Computed values

formula & space group & case & theory & remark & result \\
\hline
CdZnS₂ & R3m & - & PBE+D3(BJ) & - & computed band gap 1.5 eV \\
TiMo & - & thin film exposing the (010) face, ~9 Å thick ({110} of the parent cubic lattice), outermost Ti replaced by Ta & PBEsol & - & density of states within about 0.2 eV of the Fermi level 0.987 states/eV per atom \\
In₂AgSn(110) surface & P4/mmm & t_film = 9.4 Å & PW91 & - & density of states within about 0.2 eV of the Fermi level 0.565 states/eV per atom \\
In₂Ga₂PAs₃(112̄0) surface & R3m & t_film = 10.2 Å & LDA & - & ionization energy 5.1 eV \\
InBNSb(112̄0) surface & P3m1 & t_film = 5.4 Å & PBEsol & - & computed band gap 0.0 eV \\
MnBiSe₂I & C2/m & - & PBEsol & - & mean distance from Bi to its 5 nearest neighbours 2.925 Å \\
HfMoN₂ & P6̄m2 & - & PBEsol & - & lowest optical phonon at the zone centre (negative if imaginary) 95.42 cm⁻¹ \\
Ag2Cu3NiSn2 & Amm2 & Bi substituting for Sn (site 1 of 2), 12.5% Bi & PBEsol & - & density of states within about 0.4 eV of the Fermi level 0.372 states/eV per atom \\
δ-titanium hydride(110) surface & Fm3̄m & t_film = 13.9 Å & PBEsol & - & work function 3.2 eV \\
SrHfRu4Si4 & C2/m & (010) surface, 8.3 Å film & PBEsol & - & mean distance to the nearest neighbour 2.463 Å; distance between the film's outermost nuclei 6.933 Å; shortest distance between two atoms 2.311 Å \\
potassium niobate & Amm2 & neutral O monovacancy (V(O)) (6-fold site), relative to the pure elements, supercell of 30 atoms & MACE-MPA-0 (machine-learned potential) & - & defect formation energy 4.5 eV \\
Ag₄SeTe(010) surface & Pc & t_film = 8.7 Å & HSE06@PBE & - & computed band gap 1.1 eV \\
TiNbB₄ & P3̄m1 & neutral Nb-on-Ti antisite defect (Nb(Ti)), 54-site supercell & LDA & - & density of states within about 0.4 eV of the Fermi level 0.266 states/eV per atom \\
cesium tetrabromoaluminate(001) surface & Pnma & t_film = 10.3 Å & PBE & - & surface energy 0.0 J/m2 \\
CdZnO₂ & Cm & Mn substitutional on Zn (Mn(Zn)), doped with 25% manganese, biaxially strained by +3% in the ordered crystal's own (101̄0) plane & PBEsol+U & - & net spin moment of the cell 4.984 μB; largest spin moment on one atom 4.538 μB \\
In₄GaP₄As & Cm & - & PBE & - & lattice constant a 7.246 Å; lattice constant b 4.185 Å; lattice constant c 17.27 Å \\
AlBN2 & R3m & neutral N vacancy (next to 1 Al and 3 B), 28-atom cell, from the pure elements & MACE-MPA-0 (machine-learned potential) & - & defect formation energy 3.6 eV \\
CoTe2 & - & (010) film, about 9 Å thick, with Se for the outermost Te & r2SCAN & - & work function 5.1 eV \\
Pb₃C₂Ge & P3m1 & neutral Pb monovacancy (V(Pb)) (next to 3 C), relative to the pure elements, supercell of 24 atoms & PBE & - & defect formation energy 2.9 eV \\
CaPbHf₂O₆ & Pmm2 & - & SevenNet-0+D3(BJ) (machine-learned potential) & - & highest zone-centre vibration of the computed cell 776.0 cm⁻¹ \\
ZrV₂ & I4₁/amd & +2.4% biaxial strain in the (001) plane & PBEsol & - & density of states within about 0.4 eV of the Fermi level 1.809 states/eV per atom \\
Cu₃Sn(0001) surface & P6₃/mmc & t_film = 8.4 Å & BLYP & doubtful: the k-mesh, or the interpolation on it, may be too coarse & work function 4.2 eV \\
HfTiSi4 & P21/m & neutral Si vacancy (site 2 of 4), 24-atom cell, from the pure elements & WC & doubtful: it includes the strain energy of another functional's geometry & defect formation energy 1.7 eV \\
CaGeN₂ & I4̄2d & - & PBEsol & - & volume 13 Å³/atom \\
NbWMo₂Te₈ & P6̄m2 & - & r2SCAN & doubtful: it includes the strain energy of another functional's geometry & energy of mixing from WMoTe4 and NbMoTe4 in the P-6m2 structure 2.631 meV/atom \\
PbSrTi₂O₆ & P4mm & Sc substitutional on Sr (Sc(Sr)), 1 of 4 replaced & PBE & - & substitution energy 0.3 eV \\
MgCdSn₂Si₄O₁₂ & C2 & - & LDA & doubtful: it includes the strain energy of another functional's geometry & energy of formation -2.5 eV/atom \\
W2Mo & I4/mmm & (001) surface, 4.7 Å film & BLYP & doubtful: it includes the strain energy of another functional's geometry & surface energy 3.5 J/m2 \\
Fe₂SeTe & P4/nmm & two-dimensional structure, thickness 1 layer & PBE+D3(BJ) & - & mean distance to the nearest neighbour 2.439 Å; height between the outermost atoms 3.483 Å; lattice constant a 3.532 Å \\
BaNCSCl(010) surface & P2₁/m & t_film = 9.1 Å & PBE & - & ionization energy 5.7 eV \\
Pd₄Te₅S₃ & R3 & - & MACE-MPA-0 (machine-learned potential) & - & bulk modulus 55 GPa \\
B2 NiMn & Pm-3m & (110) surface, 6.1 Å film & revPBE & - & work function 4.3 eV \\